Simulation summary

Zr2VAl3 [R-3m] | PET-OMat-S (machine-learned potential) | bulk modulus: 105 GPa
ordered Zn0.2Cd0.8S0.8Te0.2 [I-4] | GGA-PBEsol | bulk modulus: 59 GPa
NaCdAs [F-43m] | GGA-PBEsol | bulk modulus: 44 GPa
KGaSiSeS3 [P1] | SevenNet-l3i5 (machine-learned potential) | bulk modulus: 23 GPa
LaZr2Ni [P4/mmm] | GGA-PBEsol | bulk modulus: 79 GPa
Ba3O2S [P-3m1] | MACE-MPA-0 (machine-learned potential) | bulk modulus: 51 GPa
Ba2ZnO3 [Cmc21] | GGA-PBEsol | bulk modulus: 65 GPa
ordered Mg0.5Zn0.5Se0.375S0.625 [P1] | HSE | bulk modulus: 62 GPa
MgScHf2N [P4/mmm] | GGA-PBEsol | bulk modulus: 129 GPa
RhAsSe [Pca21] | GGA-PBEsol | bulk modulus: 151 GPa
HgMg3S3Se [R3m] | PET-OMAD-S (machine-learned potential) | bulk modulus: 54 GPa
In3Al2P2Sb3 [R3m] | GGA-PBEsol | bulk modulus: 51 GPa